Computed values

Compound & Functional & Remark & Result \\
\hline
individual Zn atom on an uncovered TiN(100) substrate & r²SCAN+rVV10 & the program warned about an electronic state & d_min(adatom–N) at the lowest-energy adsorption site 2.30 Å; zad − z_top(clean) at the lowest-energy site 2.25 Å; Bader charge at the lowest-energy site -0.09 e; abs(μ_spin) on the adatom (Hirshfeld, lowest site) 0.00 Bohr magnetons \\
individual N atom on an uncovered GaN(101̄0) substrate & r²SCAN+rVV10 & the adatom is metastable, as it's lower once it enters or rearranges the surface & d_min(adatom–N) at the lowest-energy adsorption site 1.29 Å; zad − z_top(clean) at the lowest-energy site 1.17 Å; Bader charge at the lowest-energy site -0.35 e; abs(μ_spin) on the adatom (Hirshfeld, lowest site) 0.77 Bohr magnetons \\
a single Si adatom on bare β-Si3N4(0001) & r²SCAN+rVV10 & the surface is metastable, as it has a lower form & adatom–N bond length (shortest) at the lowest-barrier diffusion transition state 1.77 Å; vertical distance above the clean surface's outermost atom at the saddle of the minimum-barrier hop 0.60 Å; QTAIM (Bader) charge at the saddle point of the lowest-barrier hop 1.24 e; magnitude of the adatom's Hirshfeld magnetic moment (spin only) at the easiest hop's transition state 0.22 Bohr magnetons \\